When MoIr₂Co (I4/mmm) is calculated with SevenNet-0 (machine-learned potential), the C44 is 112.8 GPa, the Poisson's ratio (Hill) is 0.384, the longitudinal wave velocity of the polycrystalline aggregate is 4.551 km/s, the polycrystalline transverse sound velocity is 1.976 km/s and the Θ_D (elastic) is 276.2 K.
When TiNbSb (P4/nmm) is calculated with PET-OMat-S (machine-learned potential), the C44 is 71.18 GPa, the Poisson's ratio (Hill) is 0.278, the longitudinal wave velocity of the polycrystalline aggregate is 5.380 km/s, the polycrystalline transverse sound velocity is 2.983 km/s and the Θ_D (elastic) is 371.6 K.
When Y₂CoAl (P4/mmm) is calculated with PET-OMat-S (machine-learned potential), the C44 is 41.69 GPa, the Poisson's ratio (Hill) is 0.303, the longitudinal wave velocity of the polycrystalline aggregate is 4.655 km/s, the polycrystalline transverse sound velocity is 2.475 km/s and the Θ_D (elastic) is 296.9 K.
When ZrAuZn₂ (Fm3̄m) is calculated with GGA-PBEsol, the C44 is 54.32 GPa, the Poisson's ratio (Hill) is 0.360, the longitudinal wave velocity of the polycrystalline aggregate is 4.213 km/s, the polycrystalline transverse sound velocity is 1.970 km/s and the Θ_D (elastic) is 261.5 K.
We ran SevenNet-0+D3(BJ) (machine-learned potential) on K4H3F (I4/mmm) and found that its C44 is 10.12 GPa, its Poisson's ratio (Hill) is 0.292, its longitudinal wave velocity of the polycrystalline aggregate is 4.899 km/s, its polycrystalline transverse sound velocity is 2.657 km/s and its Θ_D (elastic) is 321.2 K.
We ran MACE-MPA-0 (machine-learned potential) on BaPt₂Ga₂ (P4/nmm) and found that its C44 is 28.86 GPa, its Poisson's ratio (Hill) is 0.402, its longitudinal wave velocity of the polycrystalline aggregate is 3.106 km/s, its polycrystalline transverse sound velocity is 1.259 km/s and its Θ_D (elastic) is 152.3 K.
When BaIrAlO₆ (P312) is calculated with MACE-MPA-0+D3(BJ) (machine-learned potential), the C44 is 35.05 GPa, the Poisson's ratio (Hill) is 0.326, the longitudinal wave velocity of the polycrystalline aggregate is 4.944 km/s, the polycrystalline transverse sound velocity is 2.511 km/s and the Θ_D (elastic) is 342.7 K.
When Ti₅AlPb₂ (I4/mcm) is calculated with PET-MAD-S 1.6 (machine-learned potential), the C44 is 40.25 GPa, the Poisson's ratio (Hill) is 0.281, the longitudinal wave velocity of the polycrystalline aggregate is 4.641 km/s, the polycrystalline transverse sound velocity is 2.563 km/s and the Θ_D (elastic) is 320.9 K.
When NbW₂AlN₄ (P3m1) is calculated with PET-OMat-S (machine-learned potential) (remark: doubtful: the cell is unstable against strain in DFT), the C44 is 12.29 GPa and the Poisson's ratio (Hill) is 0.431.
When CdZnGe₂As₄ (I4̄) is calculated with r2SCAN meta-GGA, the C44 is 48.58 GPa, the Poisson's ratio (Hill) is 0.263, the longitudinal wave velocity of the polycrystalline aggregate is 4.591 km/s, the polycrystalline transverse sound velocity is 2.603 km/s and the Θ_D (elastic) is 299.2 K.
When Ca₂Mg₅Y (I4/mmm) is calculated with PET-OMAD-S (machine-learned potential), the C44 is 29.92 GPa, the Poisson's ratio (Hill) is 0.278, the longitudinal wave velocity of the polycrystalline aggregate is 4.842 km/s, the polycrystalline transverse sound velocity is 2.687 km/s and the Θ_D (elastic) is 297.4 K.
We ran SevenNet-l3i5 (machine-learned potential) on CaPtZnAl₂ (I4mm) and found that its C44 is 25.37 GPa, its Poisson's ratio (Hill) is 0.379, its longitudinal wave velocity of the polycrystalline aggregate is 4.171 km/s, its polycrystalline transverse sound velocity is 1.840 km/s and its Θ_D (elastic) is 229.3 K.
We ran PET-MAD-S 1.6 (machine-learned potential) on Be₂SnSiSb₄ (I4̄) and found that its C44 is 44.20 GPa, its maximum zone-centre phonon frequency ω_max of the modelled cell is 512.4 1/cm, its Poisson's ratio (Hill) is 0.241, its longitudinal wave velocity of the polycrystalline aggregate is 4.455 km/s, its polycrystalline transverse sound velocity is 2.603 km/s and its Θ_D (elastic) is 289.3 K.
We ran PET-OMat-S (machine-learned potential) on Cu₄C₄N₄SeS₃ (R3m) and found that its C44 is 10.80 GPa, its maximum zone-centre phonon frequency ω_max of the modelled cell is 2186 1/cm, its mixing enthalpy with respect to R3m CuCNS and R3m CuCNSe is 1.679 meV atom⁻¹, its Poisson's ratio (Hill) is 0.330, its longitudinal wave velocity of the polycrystalline aggregate is 4.806 km/s and its polycrystalline transverse sound velocity is 2.422 km/s.
We ran MACE-MPA-0 (machine-learned potential) on Ag₃Cu₂ (I4/mmm) and found that its C44 is 50.56 GPa, its Poisson's ratio (Hill) is 0.363, its longitudinal wave velocity of the polycrystalline aggregate is 3.718 km/s, its polycrystalline transverse sound velocity is 1.722 km/s and its Θ_D (elastic) is 230.9 K.
When CoPt₂Ni₃ (P3̄m1) is calculated with SevenNet-0 (machine-learned potential), the C44 is 52.33 GPa, the Poisson's ratio (Hill) is 0.378, the longitudinal wave velocity of the polycrystalline aggregate is 5.061 km/s, the polycrystalline transverse sound velocity is 2.242 km/s and the Θ_D (elastic) is 323.1 K.